First-principles data

When diamond-structure metallic lead (Fd-3m) is calculated with HSE06 hybrid DFT, the calculated band gap is 0.00 eV. When Pb (phase not stated) is measured, the band gap is 0 eV (a metal, no gap).
We ran AK13 on Tl2PtCl6 (thallium chloroplatinate) (Fm-3m) and found that its mean electronic relative permittivity is 3.427, its long-wavelength refractive index (mean over directions) is 1.851 and its birefringence (extraordinary less ordinary index) is 0.000.